According to LAK on r2SCAN geometries, a Ga atom (bonded to 4 O; 3.08 Å from the defect) at interstitial H (charge +1; as a hydroxyl; nearest metals Ga at 2.4 Å, In at 2.6 Å, In at 2.7 Å, In at 3.0 Å and Ga at 3.1 Å) in amorphous indium-gallium oxide (1:2 In:Ga) (remark: such values missed their lab check; a learned potential made the glass) has a ⁷¹Ga quadrupole coupling constant (C_Q) of 11.1 MHz. According to r2SCAN on r2SCAN+rVV10 geometries, a surface O atom (bonded to 2 H and Al; donating an H bond to Cl, donating an H bond to O; level with the adsorbate-free surface's top heavy atom) beside intact adsorbed AlCl3 on AlN(10-10), with one OH on each top Al and one H on each top N (coverage 1.08 per nm²) (remark: the surface is metastable, as it has a lower form; a bond of the surface opens) has a net Bader charge of the oxygen atom in the ground state of -1.47 e and a net Bader charge of the core-ionized oxygen atom, core-hole charge included of -0.93 e. According to DD-r2SCAN, tantalum in an interstitial position in sapphire (Al2O3) (net spin 1 μB at charge +4 and 0 μB at charge +3) (remark: the same atoms are lower as another defect; a lower electronic state was found; an unsure charge correction; such values missed their lab check) has a vertical emission energy for recombination of a conduction band electron with the defect in charge state +4 of 2.76 eV, a vertical excitation energy from the defect level to the CBM, initial charge state +3 of 6.88 eV, a vertical optical emission energy, defect to valence band, charge +3 before capture of 3.27 eV and an E_opt (vertical), hole photoionization to the valence band from charge +4 of 7.39 eV. According to harmonic transition-state theory on RPBE//rev-vdW-DF2, the reaction Ru(hfac)2(CO)2* → Ru(hfac)(CO)2* + hfac* on Ru(0001) precovered with 3.8 CO per nm² (1.59 nm² cell, hfac: hexafluoroacetylacetonate) (remark: a lower path may have been missed; DFT didn't follow the whole path; an earlier saddle may be higher; may be too fast, as any rise to the separated fragments isn't counted; the reactant is unbound in this method, so this means little) has a log10(kf/s⁻¹) at 200 °C of 7.7, a log10(kf/s⁻¹) at 300 °C of 8.9 and a log10(kf/s⁻¹) at 400 °C of 9.7.